crystal  case  functional  remark  core-level Hf 4f7/2 binding energy (from the vacuum level of the adsorbate-free surface, calibrated to one measured line) [eV]
hydroxylated monoclinic HfO2(-111), with 2.3 terminal OH and 2.3 bridging OH per nm²  Hf atom (bonded to 4 N, and to 2 O of the surface) of intact adsorbed Hf(NMe2)4, coverage 0.76 per nm²  r2SCAN ΔSCF on r2SCAN+rVV10 geometries  its lab check passed, but had no case like this; its calibration, in a metal, may not carry over; at best metastable, as a reacted form is lower; less sure for a transition metal in a compound  20.94
α-cristobalite SiO2(101) slab with single (Q3) silanols at a coverage of 4.9 nm⁻²  Hf atom (in C13H17HfO; bonded to O and 10 C, and to O of the surface) of the adsorbed product of the step O-H* + Hf(MeCp)2Me(OMe) → O-Hf(MeCp)2(OMe)* + CH4, 0.61 nm⁻² coverage  HSE06 ΔSCF on r2SCAN+rVV10 geometries  its lab check passed, but had no case like this; its calibration, in a metal, may not carry over; the product may have lower forms; less sure for a transition metal in a compound  21.78